| Compound | Space group | Case | Method | Remark | Result |
|---|---|---|---|---|---|
| wurtzite BeO | - | Ce atom occupying a Be lattice site (Ce$_{Be}$), with the pure elements as reservoirs | rev-vdW-DF2 with HSE06 band edges | not checked against measurements | E$_{form}$ (E$_F$ at midgap) 6.23 eV; equilibrium charge state for a mid-gap Fermi level 1 e |
| Me-amd loss from adsorbed Al(Me-amd)(CH$_3$)$_2$, giving Al(CH$_3$)$_2$* + Me-amd*, on Al/Ru-terminated RuAl(110) | - | Me-amd: N,N'-dimethylacetamidinate | r2SCAN+rVV10//rev-vdW-DF2 | the same calculation in rev-vdW-DF2 missed its lab check; the slab's lower magnetic state isn't used; further bonds break past the saddle | intrinsic activation energy of the surface step, from the adsorbed reactant 0.22 eV; TS energy vs. gas-phase reactant -2.25 eV |
| TiO$_2$ termination of the clean tetragonal SrTiO$_3$(001) surface | - | etch step ClF3(g) → Cl (on 2 O) + 3 F (each on 1 Ti) (ClF3 breaking its Cl-F bond), 1.21 nm² cell | HSE06-D3(BJ)//r2SCAN+rVV10 | not checked against measurements | E$_{ads}$ of the reactant prior to reaction (more negative = stronger binding) -2.09 eV; ΔE from the separated reactants to the product -5.69 eV |
| N_Si + H near the Si$_3$N$_4$/Si(001) interface | - | 2.1 Å into the Si from interface 1 | HSE06 | one site in one model | total spin magnetic moment (q = +1) 1 μ_B; highest Hirshfeld atomic spin density, on Si, q = +1 0.49 μ_B |
| wurtzite AlN | P6$_3$mc | Cr atom occupying an Al lattice site (Cr$_{Al}$), charge 0, spin 3/2, about Cs symmetry, nucleus: Al with 4 N at 1.88 to 1.90 Å, 3.03 Å from the atom with the most spin, mean of 2 alike | HSE06 | the isotropic part lacks core polarization | ²⁷Al principal hyperfine constant A$_{ii}$ (smallest in magnitude) 2.86 MHz; intermediate-magnitude principal component of A(²⁷Al) 3.10 MHz; largest-magnitude principal value of the ²⁷Al hyperfine tensor 5.33 MHz |
| Ruddlesden-Popper Sr5Ti4O13 with 1 La for Sr and 1 Sc for Ti in 2 formula units | - | lowest arrangement found, stress-free, space group P1 | r2SCAN+rVV10 | not checked against measurements | oxygen character of the valence-band-edge states 0.95; CBM Ti fraction 0.95 |
| gallium zinc oxide (amorphous, 5 Ga per 1 Zn) | - | O atom (bonded to 2 Ga and 1 Zn at 1.83 to 1.96 Å), defect-free, quenched sample 5 | HSE06 on r2SCAN geometries | such values missed their lab check; a learned potential made the glass | nuclear quadrupole coupling constant C_Q of ¹⁷O 5.95 MHz |
| CH$_3$ adsorbed on Ni-terminated δ-Ni$_2$Si(100) (axes b < a < c) precovered with 13.4 Si per nm² | - | 1.05 nm² cell | rev-vdW-DF2 | this method missed its lab check on clean surfaces; the surface itself rearranges | adsorption energy, with more negative values meaning stronger binding -3.00 eV; E$_{ads}$ − E$_{ads}$(clean surface), positive if weaker -0.82 eV |
| lone Zn adatom at a square-microfaceted A step on Ru(0001) | - | - | transition-state theory on PBEsol | the same calculation in r2SCAN+rVV10 missed its lab check on barriers | ledge-diffusion hop rate per path along the step bottom at 25 °C 30000 s⁻¹; ledge-diffusion hop rate per path along the step bottom at 100 °C 1.3e+06 s⁻¹; ledge-diffusion hop rate per path along the step bottom at 250 °C 9.6e+07 s⁻¹; ledge-diffusion hop rate per path along the step bottom at 400 °C 1.1e+09 s⁻¹ |
| low-density a-InGaZnO$_4$ (ρ = 5.24 g/cm³) | - | O atom (bonded to 1 In, 1 Ga and 2 Zn; 3.11 Å from the defect) at an O vacancy holding one H (charge -1; as H on metal; the missing O was bonded to 2 In and 1 Zn; nearest metals In at 1.5 Å, In at 1.8 Å, Zn at 2.1 Å, Ga at 3.3 Å and Zn at 3.5 Å) | r2SCAN | such values missed their lab check; a learned potential made the glass; it may ionize in a larger cell; metals trap two of the electrons, and in HSE06 such forms are almost never as stable as charge +1 | nuclear quadrupole coupling constant C_Q of ¹⁷O 1.68 MHz; electric-field-gradient (EFG) asymmetry η 0.57 |
| rutile GeO$_2$ | P4$_2$/mnm | Hg atom occupying a Ge lattice site (Hg$_{Ge}$), charge +1, spin 1/2, about D2h symmetry, nucleus: Ge with 6 O at 1.83 to 1.91 Å, 3.5 Å from the atom with the most spin, mean of 4 alike | HSE06 | the isotropic part lacks core polarization | isotropic ⁷³Ge hyperfine constant 4.76 MHz; anisotropic ⁷³Ge hyperfine coupling constant b (A∥ = a + 2b) -0.35 MHz |
| rearranged form of amorphous Al2O3 with OH, after adsorbing 0.9 HCl per nm² | - | reaction HCl(g) → HCl(surface, split or whole), 1.11 nm² cell | HSE06//r2SCAN+rVV10 | not checked against measurements; a rebuilt layer, which a real surface needn't reach; one patch of a glass that a learned potential made | mean ΔE$_{rxn}$ from zero up to this coverage -1.54 eV |
| Rh | Fm$\bar{3}$m | H_i-N_i defect pair, 108-site supercell, 3.94 Å apart, sharing 1 host neighbour, H beside 6 Rh, N beside 6 Rh | PBEsol on rescaled r2SCAN geometries | not checked against measurements | pair binding energy (positive when binding is favorable) -0.071 eV |
| amorphous mixed oxide of indium, gallium and zinc in the atomic proportions 1:2:1 | - | Zn atom (neighbours O at 1.84, 1.87 and 1.96 Å; nearest metal Zn at 2.79 Å), defect-free, quenched sample 8 | r2SCAN ΔSCF | not checked against measurements; a learned potential made the glass | Zn 2p binding energy relative to the average for zinc in the defect-free film 0.11 eV |
| wurtzite GaN | P63mc | Li on Ga's site next to Mn on Ga's site, charge -2, Cs symmetry, local vibrational mode: the highest of 8, mostly of atoms other than the defect's Li | RPBE at r2SCAN's lattice | may lie within the host's longitudinal optical band | ω$_{harm}$ 731 cm-1 |
| baddeleyite (ZrO$_2$) | - | N–Y complex (N$_{O}$–Y$_{Zr}$), charge +3, at a 3-fold site of O, C1 symmetry, atom: the defect's N, with 2 O and 2 Zr as neighbours | r2SCAN | - | largest eigenvalue of the on-site force-constant matrix (all other atoms held fixed) 43.1 eV/Å²; intermediate principal value of the onsite force-constant tensor Φ$_{ii}$ (all other atoms clamped) 29.2 eV/Å²; smallest eigenvalue of the on-site force-constant matrix with all other atoms held fixed 4.81 eV/Å² |
| wurtzite ZnO | P6$_3$mc | Cu–Mg complex (Cu$_{Zn}$–Mg$_{Zn}$), charge +1, spin 1, about C1 symmetry, nucleus: Cu with 4 O at 1.89 to 1.90 Å, part of the defect and with the most spin | r2SCAN on HSE06 geometries | - | integrated spin magnetization in the atom's Voronoi volume 0.903 electrons |
| layered hexagonal (held flat) AlN with Zn on 16.7% of the cation sites and Zr on 16.7% of the cation sites | - | clamped to the wurtzite phase's (0001) plane at -1% biaxial strain, one quasi-random Al32Zn8Zr8N48 cell | PBEsol | not checked against measurements | energy relative to the wurtzite film 339.5 meV per formula unit |
| SiH$_4$ adsorbed on Si-terminated MnP-structured RhSi(011) (b < a < c) precovered with 15.2 Si nm⁻² | - | 1.58 nm² cell | r2SCAN+rVV10//rev-vdW-DF2 | the same calculation in rev-vdW-DF2 missed its lab check on clean surfaces | adsorption energy, with more negative values meaning stronger binding -0.28 eV |
| β-Si$_3$N$_4$(0001) with a mixed termination of 6.0 NH$_2$ nm⁻² and 6.0 NH nm⁻² | - | etch step (*N)2(*NH)SiCl + HF(g) + H2O(g) → (*N)2(*NH)SiF + HCl(g) + H2O(g) (HF replacing Cl, with H2O as the proton's relay), 1.50 nm² cell | rev-vdW-DF2//r2SCAN+rVV10 | r2SCAN+rVV10 missed its lab check on barriers; a higher saddle may lie on the way | activation energy from the adsorbed state 1.76 eV |
| hydroxylated (101) surface of α-cristobalite SiO$_2$, 4.9 OH nm⁻², all single silanols | - | reaction O-Ru(C5H5)(CO)2* + H2O → O-Ru(OH)(CO)2* + CpH (co-reactant's ligand exchange; following O-H* + RuCpEt(CO)2 → O-Ru(C5H5)(CO)2* + C2H6; the grafted Ru is bonded to one O of the surface), 1.63 nm² cell | RPBE//r2SCAN+rVV10 | r2SCAN+rVV10 missed its lab check on barriers; the path ends above the lowest product, and the step's own rise may be far lower | energetic span of the reaction path, desorption included (largest rise from any state to a later one) 1.81 eV |
| perovskite BaZrO$_3$ with 1 Zr replaced by C in a supercell of 8 formula units | - | stress-free, space group Cm, pseudocubic axes a ≤ b ≤ c, single domain at 0 K and fixed strain | PBEsol | the same calculation in r2SCAN+rVV10 missed its lab check; the cell is polar, so this may be a frozen ferroelectric's response | smallest principal static dielectric constant ε$_s$,min 37.9; intermediate principal value of the static permittivity tensor 42.9; ε$_{static}$ (largest eigenvalue) 44.4 |
| vacant O site near the amorphous SiO$_2$/monolayer MoS$_2$ interface | - | 4.5 Å into the amorphous SiO2 from interface 1, total charge 0, reaction: Si-Si + a free H atom → Si• + H-Si, or a bridge of H | r2SCAN+rVV10 | one path at one site in one model; may include a change elsewhere in the stack; the start was held apart, and is no minimum; a doubtful saddle; no saddle lies above both ends; not checked against measurements | activation barrier in the forward direction 0.00 eV |
| the gas-phase protolysis SiCl(CH3)3 + PH3 → CH3SiCl(CH3)PH2 + CH4 | - | - | ωB97X-D3(BJ) | - | entropy change of the reaction at 298 K and 1 bar -1.2 J/(mol K); vibrational zero-point term in Δ$_r$H 5.2 kJ/mol |
| H⁺ release from aqueous [Co(C$_3$H$_2$O$_4$)(H$_2$O)$_4$]⁺ to form dissolved [Co(C$_3$H$_2$O$_4$)(OH)(H$_2$O)$_3$] | - | ligand, in any protonation state: malonate | PBE0-D3(BJ)/SMD//B3LYP-D4 with 12 explicit outer waters | the same calculation in ωB97M-V/SMD missed its lab check; the method's mean absolute error on like measurements is 2.2 log units; a structure keeps a stray imaginary mode | pK_a at 25 °C 5.2 |
| Ir monomer on monolayer MoTe$_2$ | - | - | r2SCAN+rVV10 | - | nearest Te neighbor distance in the transition-state geometry of the most favorable hop 2.46 Å; z$_{TS}$ − z$_{top}$(clean) for the lowest-barrier hop 1.32 Å; net Bader charge at the saddle point of the lowest-energy hopping path -0.37 e; size of the adatom's Hirshfeld spin moment at the activated state of the easiest hop 0.70 μ_B |
| first intermediate in the aqueous cleavage of the Si-C bond of Si(OH)3-CH3 (a cluster model of a low-k organosilicate) by acid hydrolysis with H3O⁺ | - | 2 further explicit waters, etchant at 1 mol/L, dissociative path; at this point: with the bond broken and nothing in its place | B3LYP-D4/C-PCM | - | Si–C distance to the leaving group 2.940 Å |
| Ti$_2$CN | I4$_1$/amd | Ni atom occupying a C lattice site (Ni$_{C}$), an ordered alloy | r2SCAN | not checked against measurements | solution energy of Ni relative to bulk Ni and diamond 3.78 eV |
| zircon-type HfSiO$_4$ | - | F–P complex (F$_{O}$–P$_{Si}$), charge -1, spin 1/2, about C1 symmetry, nucleus: O with 1 Si at 1.66 Å and 2 Hf at 2.11 to 2.12 Å, 2.71 Å from the atom with the most spin | r2SCAN on HSE06 geometries | this charge is never the stable one; in a test radical the isotropic part was over 25% off the all-electron value | isotropic ¹⁷O HFCC -15.0 MHz; anisotropic ¹⁷O hyperfine coupling constant b (A∥ = a + 2b) -1.70 MHz |
| Ta–I bond cleavage in TaI* on Al-terminated Al$_3$Ta(110) precovered to 9.3 C per nm² | - | 1.4 nm² cell | RPBE//rev-vdW-DF2 | the surface itself rearranges; the layer rearranges into a lower form than its reference; the layer has a lower arrangement that the search missed; counts from the reactant's rearranged layer; the search may have missed a lower arrangement of the layer; may include a further rebuilding of the surface | intrinsic activation energy of the surface step, from the adsorbed reactant 0.59 eV |
| an O vacancy with added 2 F near the interface of HfO2 on GaN(0001) | - | 0.8 Å into the amorphous HfO2 from interface 1, the Ga face, (0001), of GaN against HfO2 | HSE06 | one site in one model | total spin magnetic moment (q = 0) 0.00 μ_B |
| amorphous In-Ga-Zn oxide (In:Ga:Zn = 2:1:2) | - | O atom (bonded to 2 In, 1 Ga and 1 Zn; 3.81 Å from the defect) at interstitial H (charge +1; as a hydroxyl; nearest metals Ga at 2.4 Å, Zn at 2.4 Å, Ga at 2.9 Å, Zn at 3.0 Å and In at 3.3 Å) | r2SCAN | such values missed their lab check; a learned potential made the glass | nuclear quadrupole coupling constant C_Q of ¹⁷O 2.80 MHz; electric-field-gradient (EFG) asymmetry η 0.43 |